1. Nb3S2 in I4/mmm, (001) surface: r2SCAN+rVV10 surface energy γ 0.3 J/m²
2. thallium copper cadmium telluride TlCuCdTe2 in Pnma, #62: DFT-r2SCAN incompressibility 32 GPa
3. cubic trimagnesium diphosphide: an optimally tuned hybrid theoretical bandgap energy 2.6 eV; vs experimental value: band gap 1.6 eV (approximate value)
4. iron osmium beryllium silicide Fe5OsBe4Si6 in P4/mmm, #123: HSE06 with spin-orbit coupling energy gap E_g from HSE06 with spin-orbit interaction 0.33 eV, signed inversion gap at the HSE06 level (positive if normal, negative if inverted) 1.02 eV
5. nickel gallium germanide Ni4Ga3Ge in Im-3m, #229: DFT-r2SCAN shear modulus μ 43 GPa, E-modulus 119 GPa
6. GaSbSe in Pnma, wavelength: 980, thickness: 1000, diameter: 20, bias: 1, gap: HSE06, bands: hse06: AMSET (on HSE06's bands) electron mobility in the photodiode 355.0 cm² V⁻¹ s⁻¹, μ_p in the photodiode 181.7 cm² V⁻¹ s⁻¹
7. KNa8V3O3S9 in P21, #4, temperature: 300: Boltzmann equation in r2SCAN average phonon broadening relative to mode frequency at 300 K from the BTE with the r2SCAN functional 7.49 %, wave-like tunneling fraction of the lattice thermal conductivity at 300 K from the Boltzmann transport equation with r2SCAN 40.59 %
8. CsAlSeS in Cc, #9: DFT-HSE06 theoretical direct band gap 4.12 eV